Calculated properties

r²SCAN gives monoclinic KBr2 in C2/m (+3% (100) biaxial strain) a strain energy E_s of 2.509 meV/atom and a ⟨σ_∥⟩ (tension positive) of 0.334 GPa.
PET-OMAD-S+D3(BJ) (machine-learned potential) gives orthorhombic Cs2TlCl3 in Immm (-0.75% (001) biaxial strain) a strain energy E_s of 0.354 meV/atom and a ⟨σ_∥⟩ (tension positive) of -0.210 GPa.
optPBE-vdW gives orthorhombic tin dioxide in Pbca (+1% (001) biaxial strain) a strain energy E_s of 1.849 meV/atom and a ⟨σ_∥⟩ (tension positive) of 2.640 GPa.
r²SCAN+D3(BJ) gives cubic barium hexafluorosilicate in Fm-3m (+3% (001) biaxial strain) a strain energy E_s of 12.62 meV/atom and a ⟨σ_∥⟩ (tension positive) of 3.102 GPa.
DFT-LDA gives chalcopyrite copper gallium sulfide in I-42d (-1% [110] uniaxial strain) a strain energy E_s of 0.644 meV/atom and a uniaxial tensile stress (negative in compression) of -1.129 GPa.
GFN1-xTB (tight binding) gives monoclinic Pb4SSe2Te in P2/m (-1.6% (001) biaxial strain) a strain energy E_s of 3.448 meV/atom and a ⟨σ_∥⟩ (tension positive) of -1.309 GPa.
rVV10 gives O1-nickel dioxide in P-3m1 (+1.5% shear deformation between [11-20] and [0001]) (remark: doubtful: it relaxed to a cell whose proportions differ from the given one's by over 8%) a strain energy E_s of 0.084 meV/atom and a σ_shear of 0.179 GPa.
Stillinger-Weber (force field) gives zinc-blende ZnS in F-43m (+1% biaxial strain in the (111) plane) a strain energy E_s of 1.164 meV/atom and a ⟨σ_∥⟩ (tension positive) of 0.924 GPa.